Computed values

With DFT (PBE), we obtain for the (11-20) facet of hexagonal RuMo (space group P-6m2) (slab thickness = 4.2 Å) an electron work function of 4.05 eV.
With DFT (r2SCAN), we obtain for the (11-20) facet of hexagonal tantalum phosphide (TaP) (space group P-6m2) (slab thickness = 9.9 Å) an electron work function of 4.09 eV.
Calculations on the (001) facet of FeSi-type manganese monosilicide (slab thickness = 4.5 Å) with DFT (PBEsol) yield an electron work function of 4.31 eV.
Calculations on a nanosheet of rhombohedral TaSTe (space group R3m) (1 layer thick) with revPBE (remark: doubtful) yield an electron work function of 4.68 eV.
Calculations on a sheet of PbSiN2 (space group P3m1) (2 layers) with SCAN (remark: doubtful) yield an electron work function of 6.16 eV.
Calculations on the (100) surface of TaW (space group Cmmm) (6.5 Å film) with DFT (PBE) yield an electron work function of 4.02 eV.
With vdW-DF2, we obtain for the (001) facet of orthorhombic AlSc₂N₃ (space group Immm) (slab thickness = 4.6 Å) an electron work function of 3.24 eV.
With optB88-vdW, we obtain for the (111) facet of alpha-tin (hydrogen-terminated film, 7.6 Å thick) an electron work function of 4.83 eV.